crystal & symmetry & system & method & remark & result \\
\hline
monoclinic ScCuSSe & C2/m & - & PBEsol & - & bulk modulus 70 GPa \\
tetragonal InGa$_2$P$_2$As & I-4m2 & biaxial ε$_∥$ = +3.6%, (001) plane & optB88-vdW & doubtful: the gap is so narrow that the bands may be crossed or inverted & calculated smallest direct gap 0.045 eV \\
monoclinic chlorine monofluoride & P2$_1$/c & - & PET-OMat-S+D3(BJ) (machine-learned potential) & doubtful: it relaxed to a cell whose proportions differ from the given one's by over 8%; without LO-TO splitting & highest zone-center phonon 641 cm-1 \\
KInSiGeO6 & C2 & - & PBEsol & doubtful & hole mass (harmonic mean over directions) 3.690 m_e \\